We ran GGA-PBEsol on InGa₂PAs₂ in Cm, #8 and found that its mean atomic volume is 23.5 Å³/atom. When Ru₂Cu₂Zn₃Cd in Fmmm, #69 (+1% biaxial strain in the (001) plane) is calculated with r²SCAN, the lowest ω_opt(Γ) (< 0 if imaginary) is 60.02 cm⁻¹. We ran LDA on ordered In₀.₂₅Al₀.₇₅P in Pmm2, #25 and found that its calculated minimum direct band gap is 1.392 eV. We ran HSE on Sc₂GaAlN₄ in P4/mmm, #123 (at 7.5 GPa) and found that its calculated minimum direct band gap is 1.886 eV.